Calculated properties

Crystal  System  Theory  Remark  log10(k/s⁻¹) from the adsorbed state at 250 °C
amorphous SiO₂ film surface with an areal OH density of 4.1/nm²  reaction O-[C3H9Si]* + Ir(MeCp)(chd) → O-Ir(chd)* + [C3H9Si]MeCp (Ir(MeCp)(chd) = (1,3-cyclohexadiene)(methylcyclopentadienyl)iridium) at a full inhibitor layer of (dimethylamino)trimethylsilane (bound by SiMe3(NMe2) + H* → SiC3H9* + C2H7N; 2.8 per nm²), less one molecule per cell,, 1.45 nm² slab cell, gas phase at 10 Pa  transition-state theory on ωB97M-V//r2SCAN+rVV10  not checked against measurements; from a constrained structure, not a true saddle; one patch of a glass that a learned potential made; the slab has a lower form; with estimated vibrations  -20.7